Ru substituting for Al at the coincidence interface of NiAl(110) with Ru(0001), solute coverage 1 atom per 0.93 nm², 8:15 coincidence cell, 30° rotation, Ru strained -0.2% and -2.2%
functional: r2SCAN
remark: not checked against measurements; an idealized interface, with no sites tried inside the Ru
solute binding energy at the most stable site relative to a substitutional site in bulk NiAl, negative if bound: -0.27 eV